Calculated properties

With LDA, we obtain for monoclinic ScLaSi2O7 (C2) (remark: doubtful: it includes the strain energy of another functional's geometry) an energy of formation of -3.56 eV per atom.
With PET-OMat-S (machine-learned potential), we obtain for cubic MnFeCo6 (Fm-3m) an energy of formation of 0.04 eV per atom.
With GGA-PBEsol, we obtain for Cd2TiSiO6 (P4/mmm) (remark: doubtful: it includes the strain energy of another functional's geometry) an energy of formation of -2.07 eV per atom.
With GGA-PBEsol, we obtain for rhombohedral MnCuTi2O6 (R3) an energy of formation of -2.31 eV per atom.
Calculations on Mn3Sn (P63/mmc) (spins ferromagnetic) with GGA-PBE yield an energy of formation of 0.11 eV per atom.
Calculations on monoclinic InAl2AsBi2 (Cm) with LDA yield an energy of formation of -0.06 eV per atom.
Calculations on Sb2Se8I (I422) with PET-MAD-S 1.6 (machine-learned potential) yield an energy of formation of 0.07 eV per atom.
With GGA-PBEsol, we obtain for hexagonal Ru2CO (P-6m2) an energy of formation of 0.18 eV per atom.
With SevenNet-l3i5 (machine-learned potential), we obtain for rhombohedral PbSi4C5 (R3m) an energy of formation of 0.23 eV per atom.
Calculations on hexagonal SiGe (P63/mmc) with r²SCAN (remark: doubtful: it includes the strain energy of another functional's geometry) yield an energy of formation of 0.47 eV per atom.
With LAK, we obtain for orthorhombic HfNb2O6 (C222) (remark: doubtful: it includes the strain energy of another functional's geometry) an energy of formation of -2.86 eV per atom.
With SevenNet-0+D3(BJ) (machine-learned potential), we obtain for orthorhombic CdBeZn2Se2Te2 (Cmm2) an energy of formation of -0.48 eV per atom.
Calculations on tetragonal In2GaP2Sb (I4mm) with GGA-PBE yield an energy of formation of 0.12 eV per atom.
With r²SCAN, we obtain for hexagonal Ga2AlSb3 (P63mc) (remark: doubtful: it includes the strain energy of another functional's geometry) an energy of formation of -0.22 eV per atom.
With PET-OMat-S (machine-learned potential), we obtain for orthorhombic PtRu2GaAl2 (Cmmm) an energy of formation of -0.71 eV per atom.
Calculations on trigonal Sc4AlBN6 (P3m1) with GGA-PBEsol yield an energy of formation of -1.32 eV per atom.
With optB88-vdW, we obtain for monoclinic HfPtS2Se2 (P2/m) an energy of formation of -1.00 eV per atom.
With LDA, we obtain for tetragonal GeZnO2 (P-4m2) (remark: doubtful: it includes the strain energy of another functional's geometry) an energy of formation of -1.17 eV per atom.
Calculations on rhombohedral CdBe4S5 (R3m) with BLYP yield an energy of formation of -0.94 eV per atom.
With r²SCAN, we obtain for monoclinic Ti4Ta3VC8 (C2/m) an energy of formation of -0.91 eV per atom.
Calculations on tetragonal Ga2BC2 (I4/mmm) with r2SCAN+SOC yield an energy of formation of 0.65 eV per atom.
With GGA-PBEsol, we obtain for Nb3TiO8 (C222) an energy of formation of -2.74 eV per atom.
With GGA-PBE, we obtain for tetragonal Zr2TiN3 (I4/mmm) (remark: doubtful: it includes the strain energy of another functional's geometry) an energy of formation of -1.70 eV per atom.
Calculations on monoclinic MgCrFeO4 (C2/c) with PBE+U yield an energy of formation of -2.37 eV per atom.
Calculations on Si6C5Ge (P3m1) with rev-vdW-DF2 yield an energy of formation of -0.07 eV per atom.
Calculations on orthorhombic Pt3NiSi4 (Cmc21) with SevenNet-0 (machine-learned potential) yield an energy of formation of -0.64 eV per atom.
With optB86b-vdW, we obtain for monoclinic SnGeSi6 (Cm) (ordered, space group Cm, 50% unlike pairs) (remark: doubtful: it includes the strain energy of another functional's geometry) an energy of formation of 0.08 eV per atom.
Calculations on trigonal CdZn2O3 (P3m1) with GGA-PBE yield an energy of formation of -1.40 eV per atom.
Calculations on γ-CuTi-type ZrAg with r²SCAN yield an energy of formation of -0.13 eV per atom.
Calculations on monoclinic SrFe4O7 (C2/c) with PBE+U yield an energy of formation of -1.97 eV per atom.
Calculations on orthorhombic Ba8Sb2AsP (Amm2) with rSCAN (remark: doubtful: it includes the strain energy of another functional's geometry) yield an energy of formation of -0.96 eV per atom.
Calculations on rhombohedral MgGa2N2 (R-3m) with PBE+D3 yield an energy of formation of -0.57 eV per atom.